First-principles data

compound, space group, theory, net spin moment [μB per atom]
AlGaSiO4, "P6_3, hexagonal", PBE, 0.0